DFT results

HfZrPtSe₆ (P3m1), (0001) biaxial strain, ε = -0.5%; r2SCAN+rVV10; theoretical smallest direct gap: 1.114 eV
Hf₈Rh₂AgAu (I4/mmm), (110) biaxial strain, ε = -1%; PET-MAD-S 1.6 (machine-learned potential); energy relative to the unstrained cell: 1.619 meV/atom; mean in-plane stress, positive in tension: -1.384 GPa
BaZrAu2Ga2 (Amm2); BEEF-vdW; density of states within about 0.4 eV of the Fermi level: 0.480 states/eV per atom
In2GaTe2Se (P-3m1), -1.5% biaxial strain in the (11-20) plane; GGA-PBEsol; phonon-limited resistivity at 300 K: 23.1 μΩ cm